r²SCAN+rVV10 gives monoclinic (P21/c) ZrO2 with Si on 6.25% of the cation sites and Sn on 6.25% of the cation sites (stress-free, one quasi-random Zr28Si2Sn2O64 cell) (remark: the monoclinic phase is strongly distorted; a more distorted form of the stress-free monoclinic phase is lower) a monoclinic cell angle of 98.4 ° and a unit-cell volume per cation site of 34.76 Å³.
r²SCAN+rVV10 predicts that monoclinic (P21/c) HfO2 with Be on 3.12% of the cation sites and compensating vacancies on 1.56% of the O sites (clamped to the polar phase's (001) plane at 0% biaxial strain, in its own lowest orientation, one quasi-random Hf31BeO63 cell) has a monoclinic cell angle of 98.7 °, a unit-cell volume per cation site of 34.11 Å³ and a (σ_xx + σ_yy)/2 with z along the plane normal, tensile positive of 0.5 GPa.
r²SCAN+rVV10 gives monoclinic (P21/c) ZrO2 with Sn on 6.25% of the cation sites and uncompensated vacancies on 3.12% of the O sites (stress-free, one quasi-random Zr30Sn2O62 cell) a monoclinic cell angle of 98.4 ° and a unit-cell volume per cation site of 34.88 Å³.